Simulation summary

clean W(110), reaction [C3H4F3S]* + HfCl4 → Cl* + [C3H4F3S]HfCl3 at a full inhibitor layer of CF3C2H4SH (bound by CF3C2H4SH → C3H4SF3* + ½ H2; 6.1 per nm²), less one molecule per cell,, A = 1.48 nm², P = 10 Pa
functional: transition-state theory on rev-vdW-DF2//r2SCAN+rVV10
remark: not checked against measurements; from a constrained structure, not a true saddle; the reference layer relaxed to a lower form; the top may be a constrained point on the way into the layer; with estimated vibrations
Arrhenius activation energy of the reaction from the adsorbed state (250 °C): 1.97 eV
log10 of the rate constant of the reaction from the adsorbed state in s⁻¹ (250 °C): -7.3
log10 of the reverse rate constant in s⁻¹ (250 °C): 1.2
log10 of the reaction probability per collision (250 °C): -22.0

amorphous SiO2 with 4.1 OH per nm², reaction O-[C3H9Si]* + Ni(dmap)2 → O-Ni(dmap)* + [C3H9Si]dmap (Ni(dmap)2 = bis(1-dimethylamino-2-propoxo)nickel) at a full inhibitor layer of (dimethylamino)trimethylsilane (bound by SiMe3(NMe2) + H* → SiC3H9* + C2H7N; 2.8 per nm²), 1.45 nm² cell, gas at 10 Pa
functional: transition-state theory on r2SCAN+rVV10
remark: not checked against measurements; a higher saddle may lie on the way; crowded by its periodic images; one patch of a glass that a learned potential made; the slab has a lower form; with estimated vibrations
Arrhenius activation energy of the reaction from the adsorbed state (250 °C): 2.62 eV
log10 of the prefactor of the reaction from the adsorbed state in s⁻¹ (250 °C): 9.8
log10 of the rate constant of the reaction from the adsorbed state in s⁻¹ (250 °C): -15.5

0.25 ML O(hcp)/Ru(0001) in the (2×2) phase, reaction Ru(EtCp)2 → C14H17Ru* + H* (by C-H scission, on the surface's metal atoms; Ru(EtCp)2 = bis(ethylcyclopentadienyl)ruthenium) at a full inhibitor layer of (dimethylamino)trimethylsilane (bound by SiMe3(NMe2) → SiC3H9* + C2H6N*; 1.1 per nm²), A = 1.76 nm², P = 10 Pa
functional: transition-state theory on optB88-vdW//r2SCAN+rVV10
remark: not checked against measurements; the inhibitors move aside, over an unknown barrier; with estimated vibrations
Arrhenius activation energy of the reaction from the adsorbed state (250 °C): 1.32 eV
log10 of the rate constant of the reaction from the adsorbed state in s⁻¹ (250 °C): 1.3
log10 of the reverse rate constant in s⁻¹ (250 °C): 5.7
log10 of the reaction probability per collision (250 °C): -6.8

clean TiN(100), reaction [C4H7O]* + Mo(CO)6 → [C4H7O]Mo(CO)5* + CO at a full inhibitor layer of butanal (bound by butanal → C4H7O* + ½ H2; 5.6 per nm²), less one molecule per cell,, A = 1.78 nm², P = 10 Pa
functional: transition-state theory on r2SCAN+rVV10
remark: not checked against measurements; an unconfirmed saddle; with estimated vibrations
Arrhenius activation energy of the reaction from the adsorbed state (250 °C): 1.93 eV
log10 of the prefactor of the reaction from the adsorbed state in s⁻¹ (250 °C): 10.6
log10 of the rate constant of the reaction from the adsorbed state in s⁻¹ (250 °C): -8.0
log10 of the reverse rate constant in s⁻¹ (250 °C): 10.6
log10 of the reaction probability per collision (250 °C): -20.1

hydroxylated monoclinic HfO2(-111), with 2.3 terminal OH and 2.3 bridging OH per nm², reaction O-H* + Hf(NMe2)4 → O-Hf(NMe2)3* + HNMe2 (Hf(NMe2)4 = tetrakis(dimethylamido)hafnium) at a full inhibitor layer of aniline (bound by aniline + OH* → C6H6N* + H2O; 4.6 per nm²), less one molecule per cell,, 1.31 nm² cell, gas at 10 Pa
functional: transition-state theory on rev-vdW-DF2//r2SCAN+rVV10
remark: not checked against measurements; a higher saddle may lie on the way; from a constrained structure, not a true saddle; with estimated vibrations
Arrhenius activation energy of the reaction from the adsorbed state (250 °C): 3.66 eV
log10 of the rate constant of the reaction from the adsorbed state in s⁻¹ (250 °C): -28.8
log10 of the reaction probability per collision (250 °C): -43.1

a-Si3N4 surface bearing 4.3 NH2 groups and 4.3 NH groups per nm², reaction [C2H4S2]H* + Hf(NMe2)4 → [C2H4S2]Hf(NMe2)3* + HNMe2 (Hf(NMe2)4 = tetrakis(dimethylamido)hafnium) at a full inhibitor layer of 1,2-ethanedithiol (bound by ethanedithiol + NH2* → C2H5S2* + NH3; 3.4 per nm²), less one molecule per cell,, A = 1.16 nm², P = 10 Pa
functional: transition-state theory on ωB97M-V//r2SCAN+rVV10
remark: not checked against measurements; its edge-sharing tetrahedra may be unusually reactive; one patch of a glass that a learned potential made; the reference layer relaxed to a lower form; the slab has a lower form; with estimated vibrations
Arrhenius activation energy of the reaction from the adsorbed state (250 °C): 0.38 eV
log10 of the rate constant of the reaction from the adsorbed state in s⁻¹ (250 °C): 9.4
log10 of the reverse rate constant in s⁻¹ (250 °C): 6.2
log10 of the reaction probability per collision (250 °C): -1.2